Computed values

HSE gives Na4RaP2 [R-3m] a calculated band gap of 1.3 eV.